Calculations on monoclinic Na2Se5 (C2/m, monoclinic) with GW (G0W0@HSE06) yield a calculated band gap Eg of 1.47 eV. Calculations on orthorhombic ordered Ba2Sr0.5Ca0.5NBi (Cmmm, orthorhombic) with hybrid DFT (HSE06) yield a calculated band gap Eg of 0.24 eV. Calculations on NaLiBeGeSe4 (I-4) with revTPSS yield a CBM effective mass of 0.68 m_e. Calculations on Y6Ir3CoNi2Zn3 (Imm2) with DFT (r2SCAN) yield a unit cell dimension a of 8.259 Å, a lattice parameter b of 12.46 Å, a lattice parameter c of 5.588 Å, a crystallographic density Dx of 8.561 g/cm^3, a mean NN distance of 2.639 Å and a d_min(Y–first shell) of 2.837 Å. Calculations on orthorhombic SiBr3At (Pmn2_1, orthorhombic) with rev-vdW-DF2 yield a calculated direct band gap of 2.680 eV. Calculations on rhombohedral ZrNa2SeO6 (R-3, rhombohedral) (same cell size and shape as Na2ZrTeO6) with HSEsol yield a calculated band gap Eg of 2.65 eV. With PBEsol+SOC, we obtain for hexagonal PuF3 (plutonium trifluoride) (P6_3/mmc, hexagonal) a maximum local spin moment of 4.640 μB and a maximum magnitude of the site-projected orbital moment of 2.611 μB. Calculations on tetragonal Pu2SOF2 (P-4m2, tetragonal) (P-4m2 ordering, 100% unlike pairs) with DFT-PBEsol (remark: doubtful) yield a calculated band gap Eg of 0.00 eV.